1. SnGe₂O₆ (C2/c, No. 15): DFT-r2SCAN bulk/shear modulus ratio 1.54, longitudinal wave velocity 5.38 km/s, transverse sound velocity 3.17 km/s, Debye sound velocity vD 3.52 km/s, TD 442 K, minimum phonon thermal conductivity 1.2 W/m·K
2. Sr2CoRuO6 (C2/m): r2SCAN+U bulk/shear modulus ratio 2.30, longitudinal wave velocity 6.57 km/s, transverse sound velocity 3.45 km/s, Debye sound velocity vD 3.86 km/s, TD 502 K, minimum phonon thermal conductivity 1.4 W/m·K
3. NiU₂O₆ (P321, No. 150): r2SCAN+U bulk/shear modulus ratio 2.52, longitudinal wave velocity 5.12 km/s, transverse sound velocity 2.61 km/s, Debye sound velocity vD 2.92 km/s, TD 368 K, minimum phonon thermal conductivity 1.0 W/m·K
4. CuGa₃As₂Te₂ (P4̄m2, No. 115): r2SCAN+rVV10 bulk/shear modulus ratio 1.84, longitudinal wave velocity 4.45 km/s, transverse sound velocity 2.50 km/s, Debye sound velocity vD 2.78 km/s, TD 285 K, minimum phonon thermal conductivity 0.62 W/m·K